DFT results

HgZnSeS (space group R3m) was studied in strained cells' stresses (r2SCAN), where its P-wave modulus (AMSET input) equals 89 GPa.
Within strained cells' stresses (r2SCAN), GaAlN2 (space group Pna21) (temperature: 600, bands: hse06, carriers: holes, doping: 19) is found to have a P-wave modulus (AMSET input) of 368 GPa.
CaCu2O4 (space group I41/a) was studied in strained cells' stresses (r2SCAN), where its P-wave modulus (AMSET input) equals 212 GPa.
wurtz-stannite Ag2CdSnS4 was studied in strained cells' stresses (r2SCAN), where its P-wave modulus (AMSET input) equals 75 GPa.